DFT results

Q: What does r²SCAN give for AgInGa (F-43m)?
A: The nearest neighbours (Ag–Ga) is 2.77 Å and the nearest neighbours (Ag–In) is 2.77 Å.

Task: estimate the r²SCAN result for ScHfZr6 (Amm2).
Answer: nearest neighbours (Hf–Zr) 3.16 Å, nearest neighbours (Zr–Zr) 3.17 Å and nearest neighbours (Sc–Zr) 3.18 Å

Q: What does r²SCAN give for Sc2MnPt3Si4 (P-4m2)?
A: The nearest neighbours (Pt–Si) is 2.35 Å, the nearest neighbours (Mn–Si) is 2.47 Å and the nearest neighbours (Sc–Si) is 2.90 Å.

Task: estimate the r2SCAN+rVV10 result for SrLa3Sb3 (P2_13).
Answer: nearest neighbours (La–Sb) 3.22 Å and nearest neighbours (Sr–Sb) 3.27 Å

Q: What does r²SCAN give for Ti6BBi2 (P-62m)?
A: The nearest neighbours (Ti–B) is 2.37 Å and the nearest neighbours (Ti–Bi) is 2.88 Å.

Q: What does r²SCAN give for CaPd3Ga5 (Cmcm)?
A: The nearest neighbours (Pd–Ga) is 2.47 Å, the nearest neighbours (Ga–Ga) is 2.52 Å and the nearest neighbours (Ca–Pd) is 3.26 Å.

Q: What does r2SCAN+rVV10 give for K2Pd2USe4 (C2/m)?
A: The nearest neighbours (Pd–Se) is 2.50 Å, the nearest neighbours (U–Se) is 2.78 Å and the nearest neighbours (K–Se) is 3.28 Å.

Q: What does r²SCAN give for Zr6PdP2 (P-62m)?
A: The nearest neighbours (Zr–Pd) is 2.67 Å and the nearest neighbours (Zr–P) is 2.77 Å.

Task: estimate the r2SCAN+rVV10 result for CsNaHfSe3 (Cmcm).
Answer: nearest neighbours (Hf–Se) 2.44 Å, nearest neighbours (Na–Se) 2.78 Å and nearest neighbours (Cs–Se) 3.67 Å

Q: What does r2SCAN+rVV10 give for HgP2 (P-3m1)?
A: The nearest neighbours (P–P) is 2.25 Å and the nearest neighbours (Hg–Hg) is 3.26 Å.

Q: What does r²SCAN give for Y12Fe3In2 (I4/mmm)?
A: The nearest neighbours (Fe–Fe) is 2.33 Å, the nearest neighbours (Y–Fe) is 2.90 Å and the nearest neighbours (Y–In) is 3.15 Å.

Q: What does r²SCAN give for K2Li2ZrO4 (C2/m)?
A: The nearest neighbours (Li–O) is 1.90 Å, the nearest neighbours (Zr–O) is 2.11 Å and the nearest neighbours (K–O) is 2.81 Å.

Q: What does r²SCAN give for K3Zr(SO4)F5·H2O (P2_1/c)?
A: The nearest neighbours (H–O) is 0.97 Å, the nearest neighbours (S–O) is 1.46 Å, the nearest neighbours (H–F) is 1.81 Å, the nearest neighbours (Zr–F) is 2.01 Å and the nearest neighbours (K–F) is 2.57 Å.

Q: What does r²SCAN give for HfZrPd4Al2 (P-6m2)?
A: The nearest neighbours (Pd–Al) is 2.57 Å, the nearest neighbours (Hf–Pd) is 2.84 Å and the nearest neighbours (Zr–Pd) is 2.85 Å.

Task: estimate the r²SCAN result for La2Cu3InAl4 (P-4m2).
Answer: nearest neighbours (Cu–Al) 2.43 Å, nearest neighbours (In–Al) 2.69 Å and nearest neighbours (La–Al) 3.27 Å

Task: estimate the r²SCAN result for Y6Al2CN (Fm-3m).
Answer: nearest neighbours (Y–N) 2.41 Å, nearest neighbours (Y–C) 2.42 Å and nearest neighbours (Y–Al) 3.41 Å

Q: What does r2SCAN+U give for BiNiPoO6 (P-31c)?
A: The nearest neighbours (Ni–O) is 2.04 Å, the nearest neighbours (Po–O) is 2.06 Å and the nearest neighbours (Bi–O) is 2.26 Å.

Task: estimate the r²SCAN result for W2NiRh (Pmm2).
Answer: nearest neighbours (W–Ni) 2.65 Å and nearest neighbours (W–Rh) 2.66 Å

Q: What does r²SCAN give for YNiPdIn (F-43m)?
A: The nearest neighbours (Ni–In) is 2.87 Å, the nearest neighbours (Y–Ni) is 2.87 Å and the nearest neighbours (Y–Pd) is 2.87 Å.

Task: estimate the r²SCAN result for ScZrZnIn (Pmmm).
Answer: nearest neighbours (Sc–Zn) 3.04 Å and nearest neighbours (Zr–In) 3.04 Å

Task: estimate the r2SCAN+U result for h-YFeO3 (P6_3/mmc).
Answer: nearest neighbours (Fe–O) 1.93 Å and nearest neighbours (Y–O) 2.27 Å

Task: estimate the r2SCAN+rVV10 result for Sn4BiSb5 (I4/mmm).
Answer: nearest neighbours (Sn–Sb) 3.02 Å and nearest neighbours (Bi–Sb) 3.08 Å

Task: estimate the r²SCAN result for Ca3NpO6 (R-3).
Answer: nearest neighbours (Np–O) 2.06 Å and nearest neighbours (Ca–O) 2.30 Å

Task: estimate the r2SCAN+rVV10 result for IrTe6I3 (R-3c).
Answer: nearest neighbours (Ir–Te) 2.68 Å and nearest neighbours (Te–I) 3.10 Å